First-principles data

Crystal  Symmetry  Theory  C44 [GPa]  Mixing enthalpy with respect to R-3m Y5Sc3As8 and R-3m Y5Sc3P8 [meV atom⁻¹]  Poisson's ratio (Voigt–Reuss–Hill average)  v_L (polycrystal) [km s⁻¹]  Transverse sound velocity v_t of the polycrystalline aggregate [km s⁻¹]  Debye temperature derived from elastic moduli [K]
Sc3Y5As2P6  #166  DFT-r2SCAN  73.69  2.536  0.219  6.334  3.801  447.8